crystal & symmetry & system & theory & remark & result \\
\hline
reaction Ru(C2H5)Cp(CO)2* → Ru(C2H4)Cp(CO)2* + H* on Ru(0001) & - & - & optB88-vdW//rev-vdW-DF2 & the same calculation in rev-vdW-DF2 missed its lab check & activation barrier from the adsorbed reactant 0.76 eV; energy of the transition state relative to the gas-phase reactant -1.88 eV \\
hexagonal La2O3 & P-3m1 & Y on La's site, net spin 0 μB at charge 0 and 1 μB at charge -1 & DFT-HSE06 & the host itself traps this carrier about as well & transition level above valence band (0/-1) 5.09 eV; transition level below conduction band (0/-1) 0.14 eV \\
diamond cubic Si & - & Sc interstitial, overall spin moment 0 μB when the defect charge is +3, 1 μB when it is +2 & HISS & such barriers missed their lab check, and real ones can be far lower & classical capture barrier from the configuration-coordinate curves (hole capture at charge +2) 0.12 eV; Marcus capture barrier (hole capture at charge +2) 0.13 eV \\
pristine W(110) & - & reaction Hf(NMe2)4 → C8H23HfN4* + H* (by C-H scission; Hf(NMe2)4 = tetrakis(dimethylamido)hafnium) at a full inhibitor layer of methoxytrimethylsilane (bound by SiMe3(OMe) → SiC4H11O* + ½ H2; 2.7 per nm²), less one molecule per cell,, surface cell area 1.48 nm², p = 10 Pa & transition-state theory on rev-vdW-DF2//r2SCAN+rVV10 & not checked against measurements; with estimated vibrations & log10 of the reverse rate constant in s⁻¹ (250 °C) 1.3; log10 of the reaction probability per collision (250 °C) -7.7 \\
α-quartz SiO2 & P3221 & Al on Si's site next to a vacancy of O, charge 0, spin 1/2, about C1 symmetry, nucleus: O with 1 Si at 1.59 Å and 1 Al at 1.67 Å, 3.9 Å from the atom with the most spin & PBEsol on HSE06 geometries & this charge is never the stable one & isotropic ¹⁷O hyperfine coupling a -13.3 MHz; axial ¹⁷O hyperfine coupling b (A∥ = a + 2b) -3.55 MHz; quadrupole coupling eQVzz/h of ¹⁷O -3.85 MHz; net spin on the atom (in its Voronoi cell) 0.027 electrons \\
amorphous In-Ga-Zn-O (In:Ga:Zn = 3:1:1) & - & O atom (bonded to 1 In, 1 Ga and 1 Zn; 2.82 Å from the defect) at an O vacancy holding one H (charge +1; as H on metal; the missing O was bonded to 1 In and 3 Zn; nearest metals In at 2.0 Å, Zn at 2.1 Å, Zn at 2.2 Å, Zn at 2.7 Å and Zn at 3.2 Å) & DFT-r2SCAN & such values missed their lab check; a learned potential made the glass & quadrupole coupling C_Q of ¹⁷O 4.23 MHz; field-gradient asymmetry η 0.73 \\
wurtzite Zn0.67Mg0.33O with Ti on 2.08% of the cation sites and compensating vacancies on 2.08% of the cation sites & - & stress-free, one quasi-random Zn30Mg16TiO48 cell & DFT-PBEsol & not checked against measurements & lattice constant a 3.256 Å; lattice constant c 5.164 Å \\
step in which adsorbed CH3NCCH2 and adsorbed O react to give adsorbed CH2CNCH2 and adsorbed OH on Cu(111) & - & - & harmonic transition-state theory on r2SCAN+rVV10//rev-vdW-DF2 & the same calculation in rev-vdW-DF2 missed its lab check on barriers & log10 of the forward rate constant in s⁻¹ (200 °C, per site at unit coverages) 5.4; log10 of the forward rate constant in s⁻¹ (300 °C, per site at unit coverages) 6.6; log10 of the forward rate constant in s⁻¹ (400 °C, per site at unit coverages) 7.5; log10 of the backward rate constant in s⁻¹ (300 °C, per site at unit coverages) 4.3 \\
fluorinated monoclinic ZrO2(001) with 7.5 bridging fluorine atoms per nm², after adsorbing 1.9 HF molecules per nm² & - & reaction HF(g) → HF(surface, split or whole), lateral cell area of 1.07 nm² & RPBE//r2SCAN+rVV10 & not checked against measurements & mean reaction energy (from zero up to this coverage) -0.90 eV; mean reaction energy (from 0.9 per nm² up to this coverage) -0.95 eV \\
amorphous Al2O3 with 7.2 OH per nm² & - & C atom (bonded to 3 H and C) of intact adsorbed HNEtMe, coverage 0.90 per nm² & PBEsol ΔSCF on r2SCAN+rVV10 geometries & one small patch, and a learned potential made the glass; the surface is metastable, as it has a lower form & core-level C 1s binding energy (from the vacuum level of the adsorbate-free surface, calibrated to one measured line) 290.58 eV \\
bare Rh(111) & - & surface Rh atom (bonded to 9 Rh, and to Cl and Al of the adsorbate; 0.1 Å above the adsorbate-free surface's top heavy atom) beside intact adsorbed AlMe2Cl, coverage 1.01 per nm² & PBEsol ΔSCF on r2SCAN+rVV10 geometries & its lab check passed, but had no case like this; partly dissociated, with a bond stretched by over 18%; at best metastable, as a reacted form is lower & core-level Rh 3d5/2 binding energy (from the Fermi level, calibrated to one measured line) 306.99 eV; core-level Rh 3d5/2 binding-energy shift (relative to the substrate's own line) -0.22 eV \\
amorphous-phase InGaZnO4 & - & 18 non-hydroxyl O atoms (those within 4 Å of the defect) at an O vacancy holding two H (charge +2; as one H on metal and a hydroxyl; the missing O was bonded to 2 In and 1 Ga; nearest metals Ga at 1.8 Å, In at 2.1 Å, In at 3.0 Å, Ga at 3.7 Å and Ga at 3.7 Å) & DFT-r2SCAN & not checked against measurements; a learned potential made the glass; without the cell's charged background, about 0.2 eV higher per unit of positive charge & mean initial-state O 1s binding-energy shift (relative to the same atoms without the defect) 0.18 eV \\
adlayer of oxygen atoms on the Ni/Si-terminated NiSi(010) slab (bulk lattice parameters b < a < c) & - & simulation cell of 1.16 nm² in the surface plane & harmonic free energies on RPBE//rev-vdW-DF2 & not checked against measurements; rough, and ignores reactions; a lower bound, as no denser layer was counted & equilibrium coverage (200 °C, under 10 Pa of O2) 17.3 per nm²; equilibrium coverage (300 °C, under 10 Pa of O2) 17.3 per nm²; equilibrium coverage (400 °C, under 10 Pa of O2) 17.3 per nm² \\
gas-phase dissociative electron attachment e⁻ + Si(tBu)F2 → Si(tBu)F + F⁻ & - & - & PBE0-D3(BJ)//ωB97X-D3(BJ) & not checked against measurements & thermochemical threshold energy at 0 K 2.04 eV \\
H_i in a-In-Ga-Zn-O (In:Ga:Zn = 1:3:6) & - & Δμ = 0 relative to ½H2, EF = CBM, sample 8 with 154 atoms & HISS & a learned potential made the glass; not checked against measurements & formation energy at the most stable site (charge +1) -0.49 eV; formation energy at the most stable site (charge -1, counting only the hydride at -1) 0.11 eV \\
gas-phase dissociation AlMe(OMe) → Al(OMe) + CH3 & - & - & r2SCAN-D4//ωB97X-D3(BJ) & not checked against measurements & bond dissociation energy at 0 K 1.48 eV \\
rutile-type TiO2 with 1 substitutional Zn on the Ti sublattice and 1 vacancy on the O sublattice per 12-formula-unit cell & - & most stable configuration found, fully relaxed, Pm symmetry, ideal rutile axes, a ≤ b & DFT-PBEsol & the same calculation in r2SCAN+rVV10 missed its lab check; the cell is polar, so this may be a frozen ferroelectric's response; undoped rutile TiO2 comes out much too soft & soft-mode frequency along a 77 cm-1; soft-mode frequency along b 77 cm-1; soft-mode frequency along c 33 cm-1; soft-mode share of the ionic permittivity along a 0.16; soft-mode share of the ionic permittivity along b 0.16; soft-mode share of the ionic permittivity along c 0.45 \\
amorphous SiOCN with 11% H (modelled as Si40O40N18C10H14) & - & reaction Si-O + HF → Si-F + H-O of one molecule with one Si-O bond, at one 1.63 Å bond picked as typical, with the attacked Si bonded to 2 O, 1 N and 1 C, and the leaving O to 2 Si at an angle of 126° to the bond, with the molecule beside it, before it reacts & r2SCAN+rVV10 & the glass is a bond-switching model & distance from the attacked Si to the leaving O 1.63 Å; distance from the attacked Si to the molecule's F 4.05 Å; distance from the molecule's F to the transferred H 0.98 Å; distance from the leaving O to the transferred H 2.96 Å \\
gas-phase ion-pair formation e⁻ + Zn(OEt)2 → Zn(OEt)⁻ + OEt⁺ (rearranged) + e⁻ & - & - & ωB97M-V//ωB97X-D3(BJ) & not checked against measurements & thermochemical threshold energy at 0 K 8.07 eV \\
the gas-phase reaction ReF6 + NH3 → ReF5(NH2) + HF & - & - & transition-state theory on PBE0-D3(BJ) & not checked against measurements; spin-orbit coupling is treated only roughly; the barrier from the reactants' complex may be much higher & log10 of the rate per molecule in s⁻¹ under 100 Pa of the co-reactant (200 °C) -4.8; log10 of the rate per molecule in s⁻¹ under 100 Pa of the co-reactant (300 °C) -3.5; log10 of the rate per molecule in s⁻¹ under 100 Pa of the co-reactant (400 °C) -2.7 \\
the aqueous equilibrium [NbOF2(OH)2(H2O)]⁻ + HF ⇌ [NbOF3(OH)(H2O)]⁻ + H2O & - & - & r2SCAN-D4/SMD//B3LYP-D4 with no outer waters & not checked against measurements, and ωB97M-V/SMD's mean absolute error on binding constants is 8.1 log units & log10 of the equilibrium constant at 25 °C 11.2 \\
reaction CHOH(a) → HCO(a) + H(a) on δ-Ni2Si(100), Ni termination, b < a < c axis convention & - & - & rev-vdW-DF2 & this method missed its lab check & activation barrier from the adsorbed reactant 0.52 eV \\
hydrogenated amorphous silicon carbonitride (SiCN:H) with 21% H (modelled as Si46N32C26H28) & - & reaction Si-C + HF → Si-F + H-C of one molecule with one Si-C bond, at one 1.96 Å bond picked for a low transition state, with the attacked Si bonded to 1 N and 3 C, and the leaving C to 4 Si at angles of 85°, 110° and 132° to the bond & r2SCAN on r2SCAN+rVV10 geometries & the same calculation in r2SCAN+rVV10 missed its lab check on reaction energies; the glass is a bond-switching model; this glass's gap and easiest reactions may be those of defects & reaction energy (from the free gas and the empty glass, negative if favourable) -0.83 eV \\
substitutional Cu at the Mo site 1.5 Å below the Si-terminated Mo3Si(110) surface & - & structural relaxation displaces copper from the site & BEEF-vdW on rescaled rev-vdW-DF2 geometries & the same calculation in rev-vdW-DF2 missed its lab check on pure metals & substitution energy (Cu taken from solid Cu, Mo returned to solid Mo) 1.28 eV; segregation energy (from the like site 4.1 Å deep, negative if this site is favored) -0.48 eV \\